DFT results

r²SCAN + T-matrix and Boltzmann transport gives Y on Al's site in α-Al2O3 in R-3c (neutral, 1e20 defects/cm³) (remark: this method missed its lab check) a mean inverse phonon lifetime at 2 THz from defect-induced force-constant changes alone of 0.59 ns⁻¹, a mean inverse phonon lifetime at 3 THz from defect-induced force-constant changes alone of 3.6 ns⁻¹, a mean inverse phonon lifetime at 4 THz from defect-induced force-constant changes alone of 16 ns⁻¹, a mean inverse phonon lifetime at 6 THz from defect-induced force-constant changes alone of 150 ns⁻¹, a mean inverse phonon lifetime at 8 THz from defect-induced force-constant changes alone of 130 ns⁻¹ and a mean inverse phonon lifetime at 12 THz from defect-induced force-constant changes alone of 150 ns⁻¹. PBEsol (partly with r²SCAN force constants) + T-matrix and Boltzmann transport predicts that a substitutional Fe impurity (Fe(C)) in C (carbon) in Fd3̄m (N_defect = 1E+20 cm-3, zero defect charge) (remark: the same calculation in r2SCAN missed its lab check; from a small supercell, whose images affect the defect strongly) has a mean inverse phonon lifetime at 4 THz from defect-induced force-constant changes alone of 0.16 ns⁻¹, a mean inverse phonon lifetime at 6 THz from defect-induced force-constant changes alone of 0.83 ns⁻¹, a mean inverse phonon lifetime at 8 THz from defect-induced force-constant changes alone of 2.8 ns⁻¹, a mean inverse phonon lifetime at 12 THz from defect-induced force-constant changes alone of 28 ns⁻¹, a mean inverse phonon lifetime at 16 THz from defect-induced force-constant changes alone of 170 ns⁻¹ and a mean inverse phonon lifetime at 24 THz from defect-induced force-constant changes alone of 82 ns⁻¹. HSE06 (partly with r²SCAN force constants) + T-matrix and Boltzmann transport gives Ir on Si's site in 3C-SiC in F-43m (charge +1, no free-carrier scattering, 1e20 defects/cm³) (remark: the same calculation in r2SCAN missed its lab check on dopants that give free carriers; the defect's scattering is probably a little low; from a small supercell, whose images affect the defect strongly) a mean inverse phonon lifetime at 2 THz from defect-induced force-constant changes alone of 0.029 ns⁻¹, a mean inverse phonon lifetime at 3 THz from defect-induced force-constant changes alone of 0.17 ns⁻¹, a mean inverse phonon lifetime at 4 THz from defect-induced force-constant changes alone of 0.62 ns⁻¹, a mean inverse phonon lifetime at 6 THz from defect-induced force-constant changes alone of 6.0 ns⁻¹, a mean inverse phonon lifetime at 8 THz from defect-induced force-constant changes alone of 97 ns⁻¹ and a mean inverse phonon lifetime at 12 THz from defect-induced force-constant changes alone of 46 ns⁻¹. PBEsol (partly with r²SCAN force constants) + T-matrix and Boltzmann transport predicts that interstitial C in diamond cubic Si in Fd-3m (neutral, 1e20 defects/cm³) (remark: the same calculation in r2SCAN missed its lab check; rough, as its electronic state depends on the k-points; rough, as it relaxed to another structure than r2SCAN's; that move may be an artifact of one k-point; rough, as its distortion may be an artifact of one k-point) has a mean inverse phonon lifetime at 1 THz from defect-induced force-constant changes alone of 1.6 ns⁻¹, a mean inverse phonon lifetime at 1.5 THz from defect-induced force-constant changes alone of 19 ns⁻¹, a mean inverse phonon lifetime at 2 THz from defect-induced force-constant changes alone of 250 ns⁻¹, a mean inverse phonon lifetime at 3 THz from defect-induced force-constant changes alone of 160 ns⁻¹, a mean inverse phonon lifetime at 4 THz from defect-induced force-constant changes alone of 110 ns⁻¹ and a mean inverse phonon lifetime at 6 THz from defect-induced force-constant changes alone of 100 ns⁻¹.